{"compound": "Pd9Al2Bi intermetallic", "space_group": "P4/mmm", "method": "DFT-r2SCAN", "average Bader charge of Pd [e]": -0.46, "average Bader charge of Al [e]": 1.72, "average Bader charge of Bi [e]": 0.71}
{"compound": "C3H10Cl5Hg2N", "space_group": "P-1", "method": "r²SCAN+rVV10", "average Bader charge of N [e]": -1.08, "average Bader charge of H [e]": 0.12, "average Bader charge of Hg [e]": 0.89, "average Bader charge of C [e]": 0.24, "average Bader charge of Cl [e]": -0.53}
{"compound": "Lu3Ga5O12 (lutetium gallium garnet)", "space_group": "Ia-3d", "method": "DFT-r2SCAN", "average Bader charge of Lu [e]": 2.25, "average Bader charge of Ga [e]": 1.95, "average Bader charge of O [e]": -1.38}
{"compound": "TiVAg intermetallic", "space_group": "I4/mmm", "method": "DFT-r2SCAN", "average Bader charge of Ti [e]": 0.80, "average Bader charge of V [e]": -0.30, "average Bader charge of Ag [e]": -0.50}
{"compound": "Y2Ru2B2C", "space_group": "C2/m", "method": "DFT-r2SCAN", "average Bader charge of Y [e]": 1.78, "average Bader charge of Ru [e]": -0.40, "average Bader charge of B [e]": -0.69, "average Bader charge of C [e]": -1.36}
{"compound": "MnAuSn2 intermetallic", "space_group": "P-3m1", "method": "DFT-r2SCAN", "average Bader charge of Mn [e]": 0.60, "average Bader charge of Au [e]": -1.05, "average Bader charge of Sn [e]": 0.23}
{"compound": "Sr2ScZn3Sn4 intermetallic", "space_group": "P-4m2", "method": "DFT-r2SCAN", "average Bader charge of Sr [e]": 1.40, "average Bader charge of Sc [e]": 1.42, "average Bader charge of Zn [e]": -0.18, "average Bader charge of Sn [e]": -0.92}
{"compound": "CsYGeSe3", "space_group": "P21/m", "method": "r²SCAN+rVV10", "average Bader charge of Cs [e]": 0.80, "average Bader charge of Y [e]": 1.95, "average Bader charge of Ge [e]": 0.58, "average Bader charge of Se [e]": -1.11}